With r2SCAN+rVV10, we obtain for tetragonal Bi2Sr4Te (112) in I-42d (remark: may be polar) a surface energy of 0.68 J/m2.